Computed values

Calculations on TbNiAl (P-62m, no. 189) with DFT (r2SCAN) yield a phonon energy below which half of the resistivity at 77 K lies of 11 meV.
Calculations on ErAl3(BO3)4 (R32, no. 155) with DFT (r2SCAN) yield a powder d of 1.20 pm/V, a largest d with pump and harmonic polarised alike of 1.73 pm/V and a Miller ratio of 0.134 pm/V.